First-principles data

When Cs2MnSiSe4 (Fddd, no. 70) is calculated with r2SCAN+rVV10, the electron mass (along a) is 1.2 m_e, the electron mass (along b) is 1.6 m_e and the electron mass (along c) is 3.5 m_e.

When Sr3V5O12 (I41/acd, no. 142) is calculated with HSE06, the sizes of the largest moments within atomic spheres (V) is 1.57 μB.

We ran r2SCAN on Pd2Ag4Au5 (C2/m, no. 12) and found that its states at Fermi level with spin-orbit coupling is 0.30 per eV per atom.

When HfS2 (P63/mmc) is calculated with r2SCAN+rVV10, the distance to the next valence band is 0.00 eV.

When anti-Th3P4-type Yb4As3 is calculated with r2SCAN, the interband ε2 (3 eV) is 16 and the interband ε2 (5 eV) is 7.6.

We ran r2SCAN on ErAuAl (Pnma) and found that its volume is 20.2 Å³/atom.

We ran r2SCAN+rVV10 on Cs2B12I12 (R-3) and found that its formation energy is -0.49 eV/atom.

We ran r2SCAN on ordered K1.5Na0.5SnO3 (C2/m, no. 12) and found that its nearest neighbours (Sn–O) is 2.12 Å, its nearest neighbours (Na–O) is 2.37 Å and its nearest neighbours (K–O) is 2.57 Å.